Simulation summary

With hybrid DFT (HSE06), we obtain for In3ScS6 (space group R-3) a calculated band gap of 2.2 eV.